orthorhombic SbAsPCl13 (space group Cmc21, #36) was studied in r2SCAN+rVV10, where its formation energy from the elements equals -0.93 eV/atom.